Al7P6Sb (Cm)
functional: BEEF-vdW
remark: doubtful
effective mass of electrons: 0.35 mₑ

ordered Hf0.5Ti0.5O2 (P-4m2, #115)
functional: r2SCAN
remark: doubtful
effective mass of electrons: 1.19 mₑ

C6H8N2O2 (P21/c), at 4 GPa
functional: HSE06+D3(BJ)
effective mass of electrons: 2.09 mₑ

GeI2 (P63mc, #186), on the lattice of GeAt2
functional: EV93
effective mass of electrons: 0.37 mₑ

C2H8IN (C2/m, #12), at 3 GPa
functional: rVV10
remark: doubtful
effective mass of electrons: 0.69 mₑ

BN (P-6m2), +3% uniaxial strain along [1-100]
functional: LDA
effective mass of electrons: 0.74 mₑ

SrBi2O4 (C2/m, #12)
functional: LDA
effective mass of electrons: 0.44 mₑ

CuBS2 (P21, #4), -0.75% uniaxial strain along [001]
functional: v2-sregTM
effective mass of electrons: 0.94 mₑ

C4H12F4O2Se2Sn2 (P-1), +1.2% uniaxial strain along [100]
functional: rVV10
effective mass of electrons: 1.17 mₑ

LaScAl2O6 (Imm2, #44), +0.8% biaxial strain in the (001) plane
functional: PBEsol
effective mass of electrons: 1.58 mₑ

Ag4CuCl5 (R3m, #160), +2.4% biaxial strain in the (0001) plane, other dimensions held
functional: r2SCAN
effective mass of electrons: 0.30 mₑ

CO2 (Pbcn, #60), at 6 GPa
functional: r2SCAN+D3(BJ)
effective mass of electrons: 0.93 mₑ